Hf(NEtMe)4 adsorbed on bare W(110), coverage 0.67 per nm², intact; vdW-DF2; length of the shortest adsorbate-to-surface Hf-W bond: 3.30 Å
hydroxylated α-cristobalite SiO2(101) (single silanols, 4.9 OH/nm²), C atom (in C16H41HfN4; bonded to 3 H and C; 3.0 Å above the adsorbate-free surface's top heavy atom; one of 7 alike) of reacted Hf(NEt2)4 (turned into C16H41HfN4 (with H from the slab, on O)), coverage 0.61 per nm²; PBEsol ΔSCF on r2SCAN+rVV10 geometries (remark: not checked against measurements; other products may be lower); core-level C 1s binding-energy shift (relative to C bonded to 3 H and C in gaseous Hf(NEt2)4): -0.20 eV
gas-phase dissociative ionization e⁻ + HfCp2(NH2)2 → HfCp(NH2)2⁺ + Cp + 2 e⁻; PBE0-D3(BJ)//ωB97X-D3(BJ) (remark: not checked against measurements); Eth (thermochemical, 0 K): 9.35 eV
gas-phase reaction Mo(cod)(CO)4 → Mo(CO)4 + cod, cod: 1,5-cyclooctadiene; ωB97M(2)//PBE0-D3(BJ) (remark: not checked against measurements); DH_298 (bond dissociation enthalpy): 254.9 kJ mol⁻¹